Relaxed structures from a DFT study of these cases:
- an O vacancy with added 2 H near the interface of SiO2 on Si(001) (model 2)
- an O vacancy near the interface of SiO2 on Si(001) (model 2)

They can include metastable forms and reference structures, such as a clean host or a free molecule. Learned potentials proposed many of the starting structures, and made any amorphous part.

A periodic cell (H8O83Si167, charge -1, net moment 1 μB), relaxed in HSE06:
258
Lattice="12.1738 0 0 0 12.1738 0 0.0833 -0.0539 29.9199" pbc="T T T"
H 12.091 8.156 0.063
Si 9.043 6.932 0.224
Si 7.05 10.742 0.566
Si 4.106 5.239 0.678
O 7.832 7.918 0.68
Si 0.937 0.407 0.84
O 8.59 5.562 0.95
Si 10.052 3.003 1.107
O 3.888 6.79 1.074
Si 11.139 7.74 1.105
H 3.528 1.219 1.157
Si 4.915 1.745 1.236
Si 0.011 4.087 1.237
O 2.047 11.422 1.155
Si 10.919 11.638 1.285
O 2.983 9.091 1.887
Si 7.316 8.834 1.959
Si 6.156 0.045 2.227
Si 1.131 2.333 2.309
Si 8.733 4.583 2.253
Si 4.745 3.749 2.374
Si 3.542 7.646 2.42
Si 9.923 1.145 2.495
Si 12.044 6.061 2.474
Si 10.989 9.643 2.476
Si 2.514 10.554 2.458
Si 6.738 4.266 3.545
Si 5.586 8.002 3.514
Si 7.932 0.658 3.645
Si 9.03 9.182 3.63
Si 4.354 11.487 3.613
Si 2.96 3.001 3.679
Si 1.792 6.672 3.703
Si 10.271 5.454 3.834
Si 0.635 10.214 3.829
Si 11.648 1.81 3.882
Si 6.13 6.125 4.895
Si 3.677 1.155 4.967
Si 7.309 2.472 4.994
Si 2.39 4.834 5.046
Si 4.937 9.713 5.019
Si 8.49 10.99 5.021
Si 9.636 7.347 5.05
Si 0.045 12.099 5.127
Si 10.972 3.651 5.163
Si 1.218 8.424 5.167
Si 5.484 1.82 6.338
Si 4.29 5.479 6.298
Si 1.894 0.559 6.408
Si 9.111 3.029 6.425
Si 7.853 6.702 6.405
Si 11.498 7.885 6.432
Si 3.098 9.094 6.395
Si 6.702 10.358 6.401
Si 10.332 11.536 6.401
Si 0.619 4.267 6.483
Si 6.093 0.008 7.73
Si 4.878 3.65 7.691
Si 3.675 7.273 7.729
Si 9.735 1.19 7.758
Si 1.249 2.391 7.761
Si 8.499 4.869 7.756
Si 12.141 6.085 7.81
Si 7.277 8.532 7.762
Si 10.934 9.727 7.775
Si 2.48 10.919 7.765
Si 7.916 0.575 9.102
Si 11.582 1.776 9.109
Si 3.069 3.037 9.093
Si 6.68 4.231 9.097
Si 10.316 5.458 9.143
Si 1.832 6.721 9.104
Si 5.457 7.922 9.112
Si 9.105 9.12 9.118
Si 0.616 10.339 9.101
Si 4.29 11.572 9.107
Si 7.277 2.378 10.449
Si 2.441 4.874 10.423
Si 6.078 6.082 10.422
Si 3.662 1.206 10.47
Si 10.943 3.598 10.451
Si 9.724 7.315 10.472
Si 1.222 8.544 10.484
Si 4.872 9.761 10.477
Si 8.534 10.947 10.489
Si 12.191 12.136 10.503
Si 9.112 2.936 11.787
Si 0.603 4.277 11.757
Si 4.265 5.487 11.78
Si 7.885 6.691 11.782
Si 11.542 7.951 11.831
Si 3.038 9.206 11.838
Si 6.705 10.36 11.832
Si 1.855 0.584 11.852
Si 5.471 1.785 11.854
Si 10.371 11.495 11.878
Si 8.477 4.801 13.033
Si 1.246 2.473 13.102
Si 4.882 3.663 13.145
Si 12.134 6.094 13.101
Si 3.651 7.338 13.09
Si 9.727 1.136 13.21
Si 7.339 8.536 13.152
Si 11.001 9.717 13.331
Si 2.408 10.963 13.317
Si 6.039 12.124 13.254
Si 11.608 1.855 14.436
Si 10.254 5.422 14.367
Si 1.768 6.851 14.37
Si 5.485 7.947 14.437
Si 3.053 3.094 14.48
Si 6.736 4.228 14.484
Si 7.887 0.498 14.592
Si 9.133 9.018 14.623
Si 4.249 11.509 14.713
Si 0.645 10.303 14.783
Si 2.475 5.064 15.642
Si 6.295 6.175 15.728
Si 10.986 3.687 15.75
Si 0.102 0.206 15.932
Si 3.706 1.331 15.904
Si 7.446 2.432 15.856
Si 9.364 7 15.859
Si 4.773 9.535 16.047
Si 8.306 10.755 15.974
Si 0.986 8.293 16.058
O 7.794 6.604 16.356
H 9.449 11.313 16.833
Si 0.498 4.798 16.931
Si 4.192 6.079 16.942
Si 5.582 2.012 17.158
Si 9.398 2.698 17.19
Si 3.114 8.232 17.198
Si 1.815 1.117 17.269
Si 10.559 0.681 17.427
Si 11.035 6.472 17.503
Si 6.638 9.905 17.465
O 5.274 3.349 18.026
O 6.011 0.871 18.227
H 2.124 0.094 18.3
H 10.184 5.493 18.265
Si 1.386 3.223 18.395
Si 4.26 4.468 18.606
O 11.348 7.613 18.647
O 9.044 3.366 18.665
O 3.019 8.53 18.834
O 10.453 10.119 18.808
O 2.836 3.767 18.928
Si 6.043 11.607 18.939
Si 7.271 8.453 19.321
Si 10.755 11.619 19.349
O 8.873 8.132 19.429
Si 10.413 8.64 19.446
O 6.39 7.08 19.48
O 0.497 3.051 19.739
O 4.602 11.387 19.651
O 4.884 4.966 20.016
O 0.089 11.681 19.959
O 7.167 11.624 20.108
Si 8.93 3.14 20.26
Si 2.987 8.338 20.433
H 6.911 9.236 20.522
O 8.03 1.842 20.565
Si 5.436 6.363 20.592
O 9.739 11.976 20.568
O 2.481 0.105 20.918
O 10.369 2.853 20.921
O 4.161 7.316 20.922
O 1.515 7.876 20.929
O 11.096 8.792 20.905
Si 8.244 0.291 20.952
O 8.255 4.406 21.013
Si 3.745 11.265 21
Si 11.957 2.835 21.148
O 3.242 9.75 21.162
Si 0.901 0.027 21.254
Si 0.088 7.985 21.682
O 0.307 1.437 21.753
O 11.691 6.485 21.835
O 6.319 5.954 21.902
O 0.12 3.961 22.238
Si 7.323 4.74 22.299
O 4.662 11.601 22.286
H 8.045 0.078 22.388
O 0.754 11.161 22.456
O 6.542 3.382 22.732
Si 11.98 5.363 22.939
O 0.209 8.722 23.129
O 8.203 5.167 23.601
Si 0.106 10.265 23.599
O 4.973 1.526 23.761
O 1.106 5.831 23.756
O 10.746 10.745 23.823
Si 4.643 12.129 23.803
O 10.769 5.317 23.99
Si 6.096 2.622 24.085
O 3.185 11.866 24.45
Si 9.406 4.775 24.613
O 5.754 11.398 24.706
O 7.334 1.874 24.829
O 9.569 3.166 24.752
O 8.233 10.585 24.81
O 3.209 5.217 25.011
O 5.581 6.341 24.967
O 6.315 8.863 24.988
O 0.981 10.479 24.953
Si 9.744 11.082 25.042
O 5.45 3.726 25.059
O 9.645 0.524 25.228
Si 1.629 5.413 25.205
Si 8.834 1.909 25.445
Si 6.755 10.36 25.397
Si 4.716 5.078 25.49
Si 2.41 10.972 25.539
O 0.951 3.99 25.629
Si 6.031 7.576 25.9
O 3.322 9.703 25.95
O 9.186 5.442 26.078
O 1.287 6.62 26.233
O 10.332 10.191 26.253
O 2.903 2.482 26.536
O 7.364 7.216 26.734
O 0.454 1.56 26.846
Si 1.37 2.92 26.776
O 2.177 11.784 26.914
O 8.771 2.206 27.03
O 4.849 7.876 26.958
O 6.702 10.498 27.028
O 4.714 5.121 27.107
H 3.608 2.614 27.174
Si 8.262 5.996 27.283
Si 3.742 8.974 27.336
O 12.035 8.507 27.526
Si 1.097 7.427 27.622
Si 11.149 9.881 27.595
Si 0.918 0.239 27.696
O 7.284 4.785 27.757
O 12.035 11.209 27.875
O 2.435 8.279 27.978
O 5.414 2.885 28.089
Si 5.751 4.478 28.146
O 1.157 3.695 28.161
O 5.507 0.259 28.288
O 4.451 10.012 28.369
Si 5.857 10.839 28.396
O 9.295 0.153 28.528
Si 8.872 1.714 28.548
O 9.123 6.561 28.538
O 0.908 6.273 28.758
O 10.026 9.794 28.782
Si 5.855 1.647 29.052
O 1.273 0.75 29.192
O 7.447 1.802 29.295
Si 1.3 4.783 29.322
O 9.854 2.653 29.417
O 5.468 5.102 29.598
Si 9.409 11.094 29.609
O 2.861 4.726 29.795

A periodic cell (H8O83Si167, charge -2), relaxed in HSE06:
258
Lattice="12.1738 0 0 0 12.1738 0 0.0833 -0.0539 29.9199" pbc="T T T"
H 12.096 8.168 0.056
Si 9.053 6.944 0.213
Si 7.044 10.751 0.546
Si 4.109 5.252 0.675
O 7.841 7.927 0.67
Si 0.94 0.416 0.83
O 8.602 5.569 0.93
H 3.535 1.233 1.139
Si 10.056 3.014 1.101
O 3.877 6.8 1.069
Si 11.146 7.754 1.101
Si 4.922 1.759 1.233
Si 0.015 4.104 1.236
O 2.05 11.434 1.153
Si 10.92 11.648 1.276
Si 7.317 8.846 1.947
O 2.986 9.106 1.884
Si 6.157 0.053 2.22
Si 8.737 4.598 2.244
Si 1.133 2.344 2.303
Si 4.746 3.762 2.373
Si 3.542 7.66 2.419
Si 9.924 1.156 2.488
Si 12.047 6.076 2.474
Si 10.993 9.656 2.474
Si 2.517 10.568 2.46
Si 6.742 4.282 3.542
Si 5.588 8.015 3.507
Si 7.933 0.671 3.642
Si 9.03 9.2 3.624
Si 4.356 11.502 3.616
Si 2.961 3.013 3.679
Si 1.794 6.688 3.704
Si 10.27 5.47 3.829
Si 0.638 10.23 3.83
Si 11.648 1.824 3.878
Si 6.132 6.141 4.894
Si 3.68 1.171 4.973
Si 7.309 2.488 4.994
Si 2.391 4.849 5.045
Si 9.635 7.364 5.047
Si 4.939 9.723 5.017
Si 8.492 11.005 5.021
Si 0.048 12.115 5.129
Si 10.97 3.666 5.16
Si 1.22 8.439 5.169
Si 5.485 1.842 6.348
Si 4.291 5.494 6.298
Si 1.894 0.574 6.415
Si 9.11 3.047 6.427
Si 7.854 6.719 6.405
Si 11.497 7.903 6.432
Si 3.101 9.105 6.398
Si 6.703 10.371 6.402
Si 10.334 11.555 6.406
Si 0.617 4.286 6.481
Si 6.094 0.021 7.731
Si 4.879 3.677 7.705
Si 3.678 7.284 7.736
Si 9.738 1.21 7.764
Si 1.25 2.414 7.763
Si 8.498 4.888 7.761
Si 12.138 6.104 7.812
Si 7.28 8.547 7.767
Si 10.934 9.744 7.78
Si 2.479 10.928 7.769
Si 7.915 0.593 9.104
Si 11.586 1.805 9.116
Si 3.064 3.066 9.103
Si 6.681 4.264 9.114
Si 10.315 5.481 9.149
Si 1.829 6.737 9.109
Si 5.461 7.931 9.12
Si 9.107 9.137 9.127
Si 0.616 10.348 9.112
Si 4.29 11.582 9.109
Si 7.278 2.401 10.447
Si 2.425 4.898 10.445
Si 12.197 -0.015 10.501
Si 3.659 1.222 10.462
Si 10.945 3.627 10.463
Si 6.092 6.114 10.461
Si 9.725 7.334 10.489
Si 1.214 8.549 10.5
Si 4.874 9.77 10.48
Si 8.536 10.967 10.494
Si 5.466 1.799 11.839
Si 9.104 2.979 11.787
Si 0.583 4.318 11.799
Si 4.256 5.516 11.792
Si 7.902 6.732 11.834
Si 3.039 9.213 11.841
Si 6.706 10.367 11.835
Si 1.862 0.601 11.856
Si 11.54 7.947 11.858
Si 10.381 11.522 11.874
Si 1.232 2.485 13.106
Si 4.861 3.668 13.128
Si 8.499 4.83 13.068
Si 3.638 7.359 13.122
Si 9.719 1.172 13.19
Si 12.064 6.1 13.19
Si 7.382 8.6 13.209
Si 6.034 12.138 13.238
Si 11.019 9.744 13.319
Si 2.429 10.974 13.32
Si 11.59 1.875 14.436
Si 6.708 4.247 14.448
Si 1.742 6.872 14.403
Si 5.499 7.978 14.447
Si 3.04 3.106 14.478
Si 10.157 5.532 14.517
Si 7.879 0.519 14.559
Si 9.196 9.128 14.688
Si 4.271 11.516 14.723
Si 0.668 10.318 14.769
Si 2.451 5.068 15.65
Si 6.262 6.168 15.71
Si 7.394 2.442 15.798
Si 10.941 3.682 15.775
Si 12.183 0.169 15.914
Si 3.655 1.327 15.902
Si 1.048 8.35 16.104
Si 4.885 9.575 16.086
Si 8.527 10.972 16.082
Si 9.28 7.228 16.151
O 7.732 6.54 16.356
Si 4.172 6.091 16.928
Si 0.507 4.744 16.958
Si 10.141 0.252 17.134
Si 5.552 2.015 17.142
Si 9.352 2.549 17.132
Si 3.186 8.281 17.203
Si 1.756 1.059 17.262
H 9.024 8.198 17.327
Si 11.046 6.381 17.536
Si 6.79 9.983 17.484
O 5.292 3.379 17.985
H 10.159 5.306 18.132
H 2.129 0.011 18.245
O 5.993 0.909 18.247
Si 1.414 3.175 18.401
Si 4.265 4.476 18.585
O 9.049 3.133 18.661
O 11.244 7.388 18.835
O 3.054 8.537 18.85
O 10.546 9.969 18.77
O 2.87 3.718 18.925
Si 6.017 11.628 18.933
Si 10.677 11.524 19.203
O 6.414 7.099 19.449
Si 7.264 8.509 19.386
Si 10.4 8.554 19.532
O 4.544 11.38 19.581
O 0.532 3.001 19.756
O 8.831 8.227 19.771
O 12.171 11.817 19.805
O 4.9 4.977 19.993
O 7.045 11.654 20.19
Si 8.942 3.056 20.263
Si 3.028 8.333 20.444
O 9.668 11.856 20.44
H 6.72 9.255 20.545
Si 5.473 6.371 20.559
O 8.062 1.787 20.71
O 2.408 0.065 20.832
O 10.392 2.849 20.927
O 4.207 7.32 20.934
O 11.168 8.803 20.945
Si 3.706 11.273 20.942
Si 8.236 0.206 20.972
O 8.259 4.36 20.953
O 1.57 7.847 20.962
Si 0.822 0.005 21.147
Si 11.974 2.806 21.156
O 3.267 9.748 21.18
Si 0.137 7.962 21.7
O 0.286 1.394 21.768
O 11.727 6.463 21.839
O 6.367 5.953 21.863
O 4.611 11.688 22.218
O 0.146 3.927 22.253
Si 7.361 4.734 22.25
O 0.654 11.064 22.283
H 8.14 12.092 22.406
O 6.562 3.401 22.73
Si 12.016 5.339 22.937
O 0.244 8.682 23.166
O 8.263 5.165 23.54
Si 0.092 10.249 23.53
Si 4.641 -0.014 23.747
O 1.15 5.807 23.744
O 4.991 1.553 23.755
O 10.737 10.729 23.791
O 10.819 5.31 24.01
Si 6.123 2.635 24.076
O 3.196 11.905 24.424
Si 9.433 4.781 24.591
O 5.754 11.387 24.617
O 9.587 3.174 24.748
O 7.357 1.872 24.814
O 8.239 10.605 24.795
O 0.982 10.555 24.86
O 3.238 5.21 25.022
O 5.607 6.347 24.951
O 6.336 8.869 24.964
Si 9.755 11.085 25.017
O 5.488 3.731 25.072
O 9.672 0.528 25.213
Si 1.656 5.407 25.201
Si 8.855 1.912 25.432
Si 6.752 10.378 25.352
Si 4.749 5.085 25.487
Si 2.404 11.001 25.488
O 0.98 3.986 25.631
Si 6.041 7.591 25.881
O 3.298 9.716 25.9
O 9.176 5.46 26.049
O 1.3 6.618 26.221
O 10.341 10.195 26.231
O 2.909 2.463 26.586
O 7.36 7.23 26.739
O 0.455 1.568 26.843
Si 1.378 2.922 26.789
O 4.842 7.903 26.916
O 2.168 11.786 26.88
O 8.786 2.208 27.018
O 6.68 10.538 26.982
O 4.746 5.147 27.103
H 3.625 2.658 27.196
Si 8.271 6.011 27.271
Si 3.733 9 27.289
O 12.035 8.51 27.505
Si 1.103 7.435 27.603
Si 11.15 9.885 27.578
Si 0.922 0.24 27.681
O 7.306 4.797 27.765
O 2.435 8.299 27.946
O 12.038 11.21 27.862
O 5.423 2.91 28.093
O 1.141 3.707 28.164
Si 5.77 4.499 28.151
O 5.503 0.285 28.275
O 4.439 10.041 28.321
Si 5.848 10.863 28.362
O 9.304 0.161 28.518
Si 8.882 1.721 28.538
O 9.139 6.579 28.522
O 0.922 6.289 28.748
O 10.025 9.801 28.763
Si 5.861 1.665 29.049
O 1.284 0.744 29.179
O 7.454 1.811 29.281
Si 1.304 4.798 29.321
O 9.861 2.662 29.409
O 5.478 5.126 29.6
Si 9.411 11.099 29.598
O 2.872 4.734 29.776

A periodic cell (H8O83Si167, charge -1, net moment 1 μB), relaxed in HSE06:
258
Lattice="12.1738 0 0 0 12.1738 0 0.0833 -0.0539 29.9199" pbc="T T T"
H 12.062 8.152 0.067
Si 9.025 6.94 0.245
Si 7.021 10.747 0.562
Si 4.087 5.25 0.695
O 7.817 7.931 0.691
Si 0.923 0.409 0.836
O 8.559 5.566 0.954
H 3.509 1.236 1.146
Si 10.035 3.014 1.111
O 3.861 6.798 1.093
Si 11.121 7.746 1.122
Si 4.898 1.756 1.245
Si 12.166 4.099 1.248
O 2.031 11.428 1.166
Si 10.902 11.643 1.284
O 2.966 9.103 1.9
Si 7.293 8.847 1.97
Si 6.134 0.051 2.236
Si 1.114 2.338 2.31
Si 8.713 4.589 2.263
Si 4.724 3.758 2.388
Si 3.522 7.659 2.44
Si 9.903 1.153 2.495
Si 12.026 6.069 2.491
Si 10.972 9.655 2.485
Si 2.495 10.565 2.475
Si 5.567 8.016 3.528
Si 6.719 4.278 3.557
Si 9.008 9.2 3.638
Si 4.334 11.502 3.631
Si 7.911 0.671 3.651
Si 2.939 3.006 3.691
Si 1.773 6.681 3.72
Si 10.244 5.466 3.841
Si 0.615 10.225 3.842
Si 11.626 1.821 3.885
Si 6.103 6.136 4.905
Si 3.658 1.17 4.986
Si 7.285 2.486 5.004
Si 4.916 9.723 5.032
Si 8.47 11.007 5.029
Si 2.369 4.841 5.059
Si 9.617 7.362 5.056
Si 0.025 12.112 5.138
Si 10.944 3.663 5.169
Si 1.193 8.434 5.182
Si 4.264 5.491 6.316
Si 1.869 0.573 6.424
Si 5.462 1.843 6.363
Si 9.087 3.043 6.439
Si 7.833 6.717 6.412
Si 11.472 7.899 6.447
Si 3.074 9.104 6.409
Si 6.682 10.376 6.414
Si 10.311 11.556 6.414
Si 0.59 4.277 6.495
Si 6.076 0.026 7.747
Si 4.848 3.673 7.726
Si 3.649 7.282 7.749
Si 9.719 1.21 7.775
Si 1.218 2.403 7.778
Si 8.479 4.888 7.768
Si 12.115 6.101 7.82
Si 7.259 8.549 7.774
Si 10.905 9.744 7.785
Si 2.447 10.926 7.774
Si 7.904 0.59 9.117
Si 11.558 1.795 9.138
Si 3.027 3.056 9.12
Si 6.662 4.261 9.12
Si 1.8 6.74 9.119
Si 5.438 7.936 9.124
Si 9.082 9.141 9.138
Si 0.578 10.359 9.111
Si 4.261 11.583 9.106
Si 10.294 5.479 9.158
Si 3.624 1.206 10.474
Si 7.265 2.4 10.454
Si 10.921 3.628 10.476
Si 2.393 4.9 10.454
Si 6.073 6.116 10.457
Si 9.7 7.334 10.497
Si 1.173 8.563 10.494
Si 4.849 9.779 10.477
Si 8.516 10.969 10.515
Si 12.162 12.144 10.531
Si 5.449 1.78 11.826
Si 9.09 2.977 11.804
Si 0.557 4.313 11.82
Si 4.241 5.503 11.779
Si 7.88 6.736 11.843
Si 2.992 9.237 11.816
Si 6.672 10.383 11.841
Si 1.826 0.589 11.881
Si 11.51 7.968 11.867
Si 10.348 11.52 11.922
Si 3.611 7.377 13.05
Si 1.216 2.481 13.123
Si 4.85 3.645 13.1
Si 8.45 4.823 13.081
Si 9.701 1.185 13.226
Si 12.033 6.122 13.189
Si 7.323 8.605 13.205
Si 2.415 10.965 13.345
Si 6.011 12.146 13.258
Si 10.953 9.717 13.371
Si 1.784 6.795 14.361
Si 5.418 7.989 14.406
Si 11.581 1.897 14.468
Si 3.063 3.057 14.46
Si 6.662 4.217 14.455
Si 10.149 5.468 14.518
Si 7.853 0.545 14.583
Si 9.091 9.148 14.735
Si 0.606 10.379 14.792
Si 4.257 11.517 14.757
Si 2.489 4.997 15.629
Si 6.08 6.145 15.632
Si 7.383 2.455 15.845
Si 10.96 3.709 15.84
Si 3.657 1.326 15.937
Si 9.05 7.055 15.907
Si 12.169 0.222 15.987
H 11.191 7.119 15.961
Si 1.452 8.461 16.014
Si 4.978 9.596 16.094
Si 8.514 11.025 16.12
O 7.493 6.654 16.314
Si 0.583 4.747 16.962
Si 4.138 6.036 16.961
Si 12.154 7.04 17.112
Si 10.122 0.303 17.181
Si 5.552 1.995 17.187
Si 9.349 2.61 17.173
Si 1.76 1.112 17.311
H 9.586 7.064 17.27
Si 3.407 8.288 17.296
Si 6.836 9.999 17.522
O 5.303 3.347 18.054
H 2.123 0.086 18.317
O 5.961 0.862 18.274
Si 1.45 3.224 18.485
O 11.453 7.463 18.527
Si 4.304 4.464 18.649
O 9.116 3.302 18.665
O 10.584 9.966 18.692
O 3.108 8.52 18.908
O 2.901 3.74 19.027
Si 5.997 11.599 18.992
Si 10.656 11.51 19.21
Si 7.428 8.46 19.342
O 8.999 8.003 19.422
Si 10.537 8.497 19.353
O 6.447 7.154 19.493
O 4.518 11.304 19.595
O 0.528 3.076 19.806
O 12.142 11.809 19.812
O 4.97 5.008 20.016
Si 8.965 3.077 20.258
O 6.979 11.649 20.279
O 9.612 11.755 20.432
O 8.072 1.773 20.536
Si 3.061 8.309 20.511
Si 5.534 6.394 20.609
H 7.175 9.248 20.565
O 2.391 0.026 20.821
O 11.225 8.672 20.799
O 10.393 2.777 20.93
Si 8.221 0.223 20.963
O 8.298 4.348 21.006
O 4.26 7.324 20.993
O 1.603 7.778 20.974
Si 3.693 11.248 20.975
Si 0.811 -0.023 21.153
Si 11.97 2.793 21.2
O 3.25 9.726 21.245
Si 0.15 7.892 21.683
O 0.309 1.377 21.765
O 11.737 6.398 21.827
O 6.429 5.965 21.895
O 4.601 11.698 22.225
O 0.099 3.882 22.331
Si 7.385 4.717 22.3
O 0.62 11.027 22.266
H 8.168 0.065 22.416
O 6.565 3.384 22.731
Si 12.004 5.318 22.984
O 0.183 8.655 23.118
Si 0.065 10.219 23.526
O 8.263 5.141 23.596
Si 4.63 -0.019 23.767
O 4.988 1.546 23.768
O 1.146 5.803 23.758
O 10.717 10.709 23.791
O 10.805 5.335 24.047
Si 6.123 2.627 24.092
O 3.177 11.888 24.419
Si 9.439 4.769 24.648
O 5.742 11.374 24.621
O 7.368 1.869 24.811
O 9.609 3.161 24.775
O 0.981 10.506 24.834
O 8.223 10.606 24.795
O 3.234 5.199 25.022
O 5.596 6.344 24.958
O 6.331 8.86 24.974
Si 9.742 11.072 25.029
O 5.491 3.732 25.072
O 9.674 0.516 25.216
Si 1.656 5.404 25.221
Si 8.861 1.9 25.45
Si 6.741 10.37 25.368
Si 4.743 5.08 25.499
Si 2.388 10.978 25.486
O 0.969 3.986 25.642
Si 6.034 7.583 25.896
O 3.289 9.702 25.904
O 9.18 5.441 26.099
O 1.3 6.622 26.228
O 10.329 10.173 26.232
O 2.899 2.467 26.585
O 7.354 7.216 26.745
O 0.441 1.566 26.849
Si 1.366 2.918 26.802
O 4.835 7.897 26.928
O 2.133 11.771 26.865
O 8.772 2.193 27.029
O 6.669 10.535 26.992
O 4.735 5.143 27.112
H 3.605 2.634 27.215
Si 8.257 6.003 27.307
Si 3.723 8.993 27.301
O 12.024 8.506 27.513
Si 1.092 7.432 27.617
Si 11.131 9.875 27.59
Si 0.9 0.233 27.685
O 7.287 4.79 27.787
O 12.01 11.208 27.859
O 2.425 8.296 27.958
O 5.4 2.906 28.105
O 1.133 3.7 28.176
Si 5.75 4.494 28.171
O 5.49 0.283 28.279
O 4.425 10.042 28.324
Si 5.836 10.862 28.376
O 9.276 0.149 28.528
Si 8.863 1.712 28.555
O 9.118 6.578 28.553
O 0.903 6.282 28.753
O 10.004 9.794 28.77
Si 5.841 1.661 29.063
O 1.273 0.728 29.181
O 7.435 1.814 29.292
Si 1.285 4.794 29.335
O 9.848 2.652 29.417
O 5.454 5.125 29.615
Si 9.39 11.09 29.612
O 2.85 4.738 29.792
